β-Si₃N₄(0001) with 6.0 NH₂/nm² and 6.0 NH/nm², band of the rock of NH2 bonded to Mo (one mode per cell) at the reacting site after the step N-MoCl4* + NH3 → N-MoCl3(NH2)* + HCl (earlier: MoCl5 binds at N-H and loses Cl as HCl; one surface proton had also moved), cell area 1.5 nm² by rev-vdW-DF2 (remark: such values missed their lab check in r2SCAN+rVV10; the product may have lower forms) -> harmonic vibrational frequency 741 cm⁻¹
gaseous FeH(CO)⁺, quintet, cation of: carbonylhydridoiron by ωB97X-D3(BJ) -> harmonic vibrational wavenumber (mode 1 of 6, in increasing order) 182 cm⁻¹, harmonic vibrational wavenumber (mode 2 of 6, in increasing order) 250 cm⁻¹, harmonic vibrational wavenumber (mode 3 of 6, in increasing order) 256 cm⁻¹, harmonic vibrational wavenumber (mode 4 of 6, in increasing order) 326 cm⁻¹, harmonic vibrational wavenumber (mode 5 of 6, in increasing order) 1937 cm⁻¹, harmonic vibrational wavenumber (mode 6 of 6, in increasing order) 2356 cm⁻¹
MgO (space group Fm-3m), B on Mg's site next to Ti on Mg's site, charge +2, C1 but nearly Cs symmetry, local vibrational mode: the highest of 4 by HSE06 at r2SCAN's lattice (remark: its lab check passed, but had no case like this) -> harmonic frequency 1187 cm⁻¹
hydroxylated α-cristobalite SiO₂(101) (single silanols, 4.9 OH/nm²), band of the C-C stretch of CH bonded to two C (mixed with the skeletal bend at CH bonded to two C; bend of CH bonded to two C; the 4th highest in wavenumber of 4 such; one mode per cell) at the reacting site after the step O-H* + SiPh(OMe)3 → O-SiPh(OMe)2* + MeOH, cell area 1.6 nm² by r2SCAN+rVV10 (remark: such values missed their lab check in r2SCAN+rVV10; the product may have lower forms) -> harmonic vibrational frequency 1050 cm⁻¹, harmonic vibrational frequency upon H-to-D isotopic substitution 852 cm⁻¹
hydroxylated (1̄11) surface of monoclinic HfO₂ with 2.3 terminal OH/nm² and 2.3 bridging OH/nm², band of the O-H stretch of OH bonded to Hf (one mode per cell) at the reacting site before the step O-H* + HfBr4 → O-HfBr3* + HBr, cell area 1.3 nm² by rev-vdW-DF2 (remark: such values missed their lab check in r2SCAN+rVV10) -> harmonic vibrational frequency 3684 cm⁻¹
fully H-covered Si(111) surface (one terminal H per first-layer Si), band of the Si-Si stretch of Si bonded to three C and Si (mixed with the motion of the slab's own bonds; one mode per cell) at the reacting site after the step Si-H* + SiMe3(NMe2) → Si-SiMe3* + HNMe2, cell area 1.2 nm² by PBEsol (remark: the product may have lower forms; less sure, as it couples to atoms that were held) -> harmonic vibrational frequency 411 cm⁻¹
gaseous CF2Br⁻, singlet, anion of: bromodifluoromethyl radical by ωB97X-D3(BJ) -> harmonic vibrational wavenumber (mode 1 of 6, in increasing order) 98 cm⁻¹, harmonic vibrational wavenumber (mode 2 of 6, in increasing order) 187 cm⁻¹, harmonic vibrational wavenumber (mode 3 of 6, in increasing order) 374 cm⁻¹, harmonic vibrational wavenumber (mode 4 of 6, in increasing order) 624 cm⁻¹, harmonic vibrational wavenumber (mode 5 of 6, in increasing order) 979 cm⁻¹, harmonic vibrational wavenumber (mode 6 of 6, in increasing order) 1092 cm⁻¹
zinc blende Si₀.₅Ge₀.₅, Si self-interstitial (Siᵢ), an ordered alloy, charge 0, C1 symmetry, local vibrational mode: the highest of 4 by RPBE at r2SCAN's lattice -> ω_harm (64-site cell, 1 k-point) 484 cm⁻¹
bare Ru(0001) surface, band of the wag of CH2 bonded to C and three Ru (mixed with the twist of CH2 bonded to C and three Ru; antisymmetric deformation of CH3 bonded to C; one mode per cell) at the reacting site before the step Et* + H* → C2H6 (earlier: C2H6 dissociates at a bond to H), cell area 1.0 nm² by PBEsol (remark: such values missed their lab check in r2SCAN+rVV10) -> harmonic vibrational frequency 1466 cm⁻¹
hafnon (HfSiO₄), H interstitial defect adjacent to a H interstitial defect (Hᵢ–Hᵢ), charge 0, C2 symmetry, local vibrational mode: the 2nd highest of 2, mainly a rattling of the whole H2 molecule by PBEsol at r2SCAN's lattice -> harmonic frequency 1165 cm⁻¹
ordered Hf₀.₅Zr₀.₅O₂ (space group #7), C-on-O substitution adjacent to a C-on-O substitution (C_O–C_O), polar orthorhombic phase, Hf and Zr in alternate (001) planes, charge 0, at a 4-fold site of O, C1 symmetry, local vibrational mode: the only one, mainly a stretch of C-C by r2SCAN (remark: its lab check passed, but had no case like this) -> harmonic frequency 1402 cm⁻¹, wavenumber ν̃ in the harmonic approximation with both defect C atoms labelled with C-13 instead of C-12 1347 cm⁻¹
wurtzite GaN, S-on-N substitution adjacent to the N self-interstitial (S_N–Nᵢ), charge 0, Cs symmetry, local vibrational mode: the 3rd highest of 4, an asymmetric Ga-S-Ga stretch, in a phonon gap by RPBE at r2SCAN's lattice (remark: its lab check passed, but had no case like this) -> harmonic frequency 510 cm⁻¹